{"formula": "Fe₂CoNi", "sg": "Fm-3m, #225", "case": "(331) facet", "xc": "DFT-r2SCAN", "surface energy [J/m²]": 2.39}
{"formula": "Th₂Fe₂In", "sg": "Cmmm, #65", "case": "(041) facet", "xc": "DFT-r2SCAN", "work function [eV]": 3.37}